Simulation summary

transition-state theory on r²SCAN-D4//PBE0-D3(BJ) predicts that the gas-phase reaction Cr(iPr-amd)3 + H2O → Cr(OH)(iPr-amd)2 + HiPr-amd (iPr-amd: N,N'-diisopropylacetamidinato) (remark: not checked against measurements; the saddle lies below the separated products; the barrier from the reactants' complex may be much higher) has a log10(k′/s⁻¹), with k′ the pseudo-first-order rate constant at 100 Pa co-reactant and 400 °C of -2.5.
transition-state theory on ωB97M(2)//PBE0-D3(BJ) gives the gas-phase reaction AlMeCl2 + H2O → AlCl2(OH) + CH4 (remark: not checked against measurements; the reactants first form a complex; the barrier from the reactants' complex may be much higher) a log10(k′/s⁻¹), with k′ the pseudo-first-order rate constant at 100 Pa co-reactant and 200 °C of 2.3, a log10(k′/s⁻¹), with k′ the pseudo-first-order rate constant at 100 Pa co-reactant and 300 °C of 2.3 and a log10(k′/s⁻¹), with k′ the pseudo-first-order rate constant at 100 Pa co-reactant and 400 °C of 2.3.
transition-state theory on ωB97M(2)//PBE0-D3(BJ) predicts that the gas-phase reaction NiF2 + SiH4 → NiHF + SiH3F (remark: not checked against measurements; oxidative addition wasn't searched) has a log10(k′/s⁻¹), with k′ the pseudo-first-order rate constant at 100 Pa co-reactant and 200 °C of 2.9.
transition-state theory on PBE0-D3(BJ)//ωB97M-V gives the gas-phase reaction Y(OMe)3 + NH3 → Y(NH2)(OMe)2 + MeOH (remark: not checked against measurements; the saddle lies below the separated products; the reactants first form a complex; the barrier from the reactants' complex may be much higher) a log10(k′/s⁻¹), with k′ the pseudo-first-order rate constant at 100 Pa co-reactant and 200 °C of -0.9, a log10(k′/s⁻¹), with k′ the pseudo-first-order rate constant at 100 Pa co-reactant and 300 °C of 0.6 and a log10(k′/s⁻¹), with k′ the pseudo-first-order rate constant at 100 Pa co-reactant and 400 °C of 1.7.